First-principles data

- HfPt2Se6 in C2/m: HSE06@PBE calculated band gap 0.55 eV
- ordered In0.5Ga0.25Al0.25Sb in Pm, Sb(i)^×, 32-atom cell, μi = μi(pure element): DFT-LDA (remark: doubtful: it includes the strain energy of another functional's geometry) E_form 1.51 eV
- ordered Ga0.5Al0.5N in R3m, (11-20) surface, 6.3 Å thick: PBE0@PBE calculated min. direct gap 4.108 eV
- niobium, slab cut parallel to the (111) plane, thickness ~8 Å, Ag replacing the outermost Nb atoms: GGA-PBEsol density of states N(E) averaged over approximately EF ± 0.2 eV 1.002 states/eV per atom